Simulation summary

Mg3Ba2Ge4 [C2/m] was studied in r2SCAN, where its modulus of rigidity equals 34.9 GPa, its elastic modulus (E) equals 83.9 GPa, its negative ratio of transverse to axial strain equals 0.20, its crystal density equals 4.64 g/cm³, its bulk modulus B equals 46.6 GPa and its universal anisotropic index equals 0.27.